## Σ99 (771)[1-10] symmetric tilt grain boundary in rock-salt MgO
DFT-r2SCAN results
remark: from thin grains and few k-points, so it can be tenths of an eV off; a lower structure may exist; may depend on the cell's size
highest occupied level relative to the bulk valence band maximum: 0.53 eV
lowest empty level relative to the bulk conduction band minimum: -0.48 eV